First-principles data

Compound & Symmetry & System & Functional & Remark & Defect formation energy [eV] \\
\hline
orthorhombic MoW$_2$Ta & Imm2, no. 44 & neutral Ta vacancy, 36-atom supercell, referenced to the pure elements & r²SCAN+SOC & doubtful: it includes the strain energy of another functional's geometry & 4.87 \\
tetragonal Pb$_4$CaS$_5$ & I4/m, no. 87 & neutral H at an interstitial site, 40-atom supercell, referenced to the pure elements & GGA-PBEsol & doubtful & 1.20 \\
tetragonal Zn$_2$Cu$_2$Ca & I4/mmm, no. 139 & neutral Zn vacancy (5-fold site), 30-atom supercell, referenced to the pure elements & r²SCAN+D3(BJ) & - & 0.88 \\
triclinic SnGe$_5$ & P1, no. 1 & neutral Ge vacancy (site 5 of 10), 36-atom supercell, Ge-rich conditions & HSE & doubtful: it includes the strain energy of another functional's geometry & 2.55 \\
monoclinic Zn$_4$HgSe$_2$Te$_3$ & Cm, no. 8 & neutral H at an interstitial site, 30-atom supercell, referenced to the pure elements & OFR2 & doubtful: it includes the strain energy of another functional's geometry & 1.38 \\
triclinic BiAg$_2$SrF$_8$ & P$\bar{1}$, no. 2 & neutral Bi-on-Ag antisite defect, 36-atom supercell, referenced to the pure elements & r²SCAN & - & -5.17 \\
trigonal Au$_2$Ni$_7$ & P$\bar{3}$1m, no. 162 & neutral Ni-on-Au antisite defect, 27-atom supercell, Au-rich conditions & r²SCAN & - & -0.67 \\
tetragonal GaNi$_5$Se$_8$ & I$\bar{4}$m2, no. 119 & neutral Se vacancy (next to 4 Ni), 28-atom supercell, referenced to the pure elements & GGA-PBEsol & - & 1.92 \\
tetragonal GaScY$_2$N & P4/mmm, no. 123 & neutral Ga-on-N antisite defect, 30-atom supercell, referenced to the pure elements & GGA-PBEsol & - & 7.21 \\
tetragonal BiMgK & P4/nmm, no. 129 & neutral K vacancy, 24-atom supercell, referenced to the pure elements & MACE-MPA-0 (machine-learned potential) & - & 1.29 \\
CuInSn2 & P4/mmm & neutral Sn-on-Cu antisite, 32-atom cell, from the pure elements & r²SCAN & - & 1.03 \\
monoclinic CsTe$_4$ & P2$_1$/c, no. 14 & neutral Te vacancy (site 2 of 4), 40-atom supercell, Cs-rich conditions & HSE & doubtful: it includes the strain energy of another functional's geometry & 0.00 \\